First-principles data

* As₂Nb₆S₇ in #8: DFT (r2SCAN) density 5.69 g/cm³, cohesive energy 5.40 eV/atom, states at Fermi level 0.156 per eV per atom